First-principles data

## low-density a-InGaZnO4 (ρ = 5.24 g/cm³), Ga atom (with a share of the trapped electrons; neighbours O at 1.86, 1.89 and 1.90 Å; nearest metal In at 2.64 Å; 4.2 Å from the defect) at interstitial H (charge -1; as a hydroxyl; nearest metals Zn at 2.5 Å, Ga at 2.5 Å, In at 2.6 Å, In at 2.7 Å and Zn at 3.0 Å)
HSE06 ΔSCF on r²SCAN geometries results
remark: not checked against measurements; a learned potential made the glass; metals trap two of the electrons, and in HSE06 such forms are almost never as stable as charge +1; includes a lasting rearrangement of the glass; without the cell's charged background, about 0.2 eV higher per unit of positive charge
Ga 2p chemical shift in binding energy, referenced to the average of all Ga sites in the defect-free film: -0.29 eV